Simulation summary

According to DFT (LDA), SiTe₂ (Ibam, #72) ((001) in-plane biaxial strain of +1.5%) has a strain energy E_s of 1.080 meV per atom and an average of the two in-plane principal stresses (tension taken as positive) of 0.458 GPa.
According to rVV10, 1T-HfSe2 (P-3m1) (+1.6% uniaxial strain along [1-100], other dimensions held) has a strain energy E_s of 2.268 meV per atom and a uniaxial tensile stress (negative in compression) of 1.741 GPa.
According to r²SCAN+D3(BJ), Pt₂SnS₄Se₂ (P3m1, #156) (+3% strain along the [11̄00] axis, no transverse cell relaxation) has a strain energy E_s of 9.797 meV per atom and a uniaxial tensile stress (negative in compression) of 4.886 GPa.
According to DFT-PBEsol, wurtzite InN (P63mc) (-1.6% uniaxial strain along [11-20]) has a strain energy E_s of 1.985 meV per atom and a uniaxial tensile stress (negative in compression) of -2.452 GPa.
According to MS0, CaK₂IBr₃ (Cm, #8) (under uniaxial strain of +3% in the [010] direction) has a strain energy E_s of 2.867 meV per atom and a uniaxial tensile stress (negative in compression) of 0.883 GPa.
At the DFT-r2SCAN level, SnK₂Se₃ (P1̄, #2) ((001) in-plane biaxial strain of -1%) shows a strain energy E_s of 0.527 meV per atom and an average of the two in-plane principal stresses (tension taken as positive) of -0.236 GPa.
According to DFT-r2SCAN, C54 TiSi₂ (Fddd, #70) (under uniaxial strain of -1.2% in the [001] direction) (remark: doubtful) has a strain energy E_s of 2.575 meV per atom.
At the r²SCAN+rVV10 level, ordered WSe₀.₂₅Te₁.₇₅ (Cm, #8) (under uniaxial strain of +1.6% in the [001] direction) shows a strain energy E_s of 2.674 meV per atom and a uniaxial tensile stress (negative in compression) of 2.113 GPa.